Q: What does r²SCAN give for carbon in silicon (001) strained by −4% and exposed to iodine at Δμ = −0.35 eV?
A: The γ is 0.804 J/m2, the mean surface stress is -0.669 N/m, the margin to a phase boundary is 0.49 eV and the segregation energy E_seg is -0.310 eV.